Q: What does RPBE give for the Y-Cu-In compound YCu6In6 (Immm)?
A: The energy of adsorption of HCOO (GGA-RPBE) is -1.97 eV.